{"compound": "La2PtPd3Al4", "space_group": "P-4m2", "system": "Ni substituting for Al (site 2 of 3), 1 in 16", "method": "r2SCAN-L", "remark": "doubtful: it includes the strain energy of another functional's geometry", "substitution energy [eV]": 1.19}
{"compound": "La4GeBiTe2", "space_group": "P2/m", "system": "Sb_Bi defect, 1 out of 4", "method": "HSE06", "substitution energy [eV]": -0.54}